Simulation summary

At the r2SCAN level, an Al2Pt8Rh(001) slab (space group C2/m, no. 12) (11.8 Å slab) shows a work function of 4.81 eV. At the r²SCAN+D3(BJ)-ATM level, a GeIrLa(001) slab (space group P213, no. 198) (6.5 Å slab) shows a work function of 3.45 eV. According to rev-vdW-DF2, an Al4Co2Ir(0001) slab (space group R-3m, no. 166) (19.4 Å slab) has a work function of 4.66 eV. At the HSE06 level, an Al5Pd6(001) slab (space group Immm, no. 71) (12.9 Å slab) shows a work function of 4.83 eV.